Calculated properties

SrLaAl3O7 in Cmm2, orthorhombic by DFT (r2SCAN) (remark: signs depend on the cell's orientation) => piezoelectric stress coefficient (e15) 0.35 C/m², piezoelectric stress coefficient (e24) -0.51 C/m², piezoelectric stress coefficient (e31) 0.12 C/m², piezoelectric stress coefficient (e32) 0.05 C/m², piezoelectric stress coefficient (e33) 0.14 C/m²
AgIn5Te4Se4 in P-42m, tetragonal by r2SCAN+rVV10 and r2SCAN (remark: signs depend on the cell's orientation) => piezoelectric stress coefficient (e14) 0.18 C/m², piezoelectric stress coefficient (e36) 0.17 C/m²
PN2H in P212121 by DFT (r2SCAN) (remark: signs depend on the cell's orientation) => piezoelectric stress coefficient (e14) 0.42 C/m², piezoelectric stress coefficient (e25) 0.06 C/m², piezoelectric stress coefficient (e36) -0.05 C/m²
K2SrP4O12 in I-4, tetragonal by DFT (r2SCAN) (remark: signs depend on the cell's orientation) => piezoelectric stress coefficient (e14) 0.18 C/m², piezoelectric stress coefficient (e15) 0.08 C/m², piezoelectric stress coefficient (e31) 0.00 C/m², piezoelectric stress coefficient (e36) 0.16 C/m²